First-principles data

ordered TiGa0.5Al1.5 in R-3m; HSE06 hybrid DFT; isotropic shear modulus μ (Hill approximation) 103.2 GPa; VRH-averaged elastic modulus E 241.7 GPa; stiffness matrix element C11 260.2 GPa; stiffness matrix element C12 51.87 GPa; stiffness matrix element C13 54.68 GPa; stiffness matrix element C33 258.0 GPa
Sc5In4Ge in P4/mmm; DFT (PBEsol); formation enthalpy -0.53 eV/atom
Mg2ScAs2 in P-3m1; r²SCAN+D3(BJ)-ATM; average DOS within approximately ±0.2 eV of the Fermi level 0.437 states/eV per atom
KMgBiI6 in P312; MACE-MPA-0 (machine-learned potential); isotropic shear modulus μ (Hill approximation) 3.80 GPa; VRH-averaged elastic modulus E 9.97 GPa; stiffness matrix element C11 20.28 GPa; stiffness matrix element C12 9.58 GPa; stiffness matrix element C13 5.09 GPa; stiffness matrix element C33 8.50 GPa
CoAg4Cu3 in P3m1; DFT (PBEsol); average DOS within approximately ±0.2 eV of the Fermi level 0.506 states/eV per atom; spin polarization P close to the Fermi level -41.49 %; maximum local spin moment 1.773 μ_B
Co4PdNi in P-6m2; EAM (force field); lowest ω_opt(Γ) (< 0 if imaginary) 56.95 cm⁻¹
Fe2NiZnP in P4/mmm; PBEsol+SOC (remark: not the ground state); calculated E_g 0.00 eV
C2N4O4Te3 in C2/c, uniaxial ε_[010] = +2.4%, ε_⊥ = 0; HSE06+D3; mean NN distance 1.505 Å; shortest center-to-vertex distance in the O coordination polyhedron 1.224 Å; maximum first-shell O–neighbour separation r_max 1.242 Å
TiNbC in P-3m1, P-3m1-ordered, unlike-pair fraction 25%; SOGGA11; mean atomic volume 13.9 A^3/atom
Pt5SnSb in P4/mmm; vdW-DF-cx; average DOS within approximately ±0.2 eV of the Fermi level 0.435 states/eV per atom
PbZn2O3 in Immm; SevenNet-l3i5 (machine-learned potential); incompressibility 120 GPa
Hf3S2Se2Te2 in P3m1, +5.4% [1-100]/[0001] shear strain; DFT-LDA; average DOS within approximately ±0.2 eV of the Fermi level 0.232 states/eV per atom
Ni2AgCu6Sn3 in Imm2, at 20 GPa; SG4; average DOS within approximately ±0.4 eV of the Fermi level 0.356 states/eV per atom
CsRbPtH4 in I-4m2; r²SCAN0; calculated E_g 4.43 eV
W2B3 in Cmcm; DFT (PBEsol); mean atomic volume 9.3 A^3/atom
CaMgTi4O10 in Amm2, +1% axial strain in the [001] direction; r²SCAN+D3(BJ); calculated E_g 3.18 eV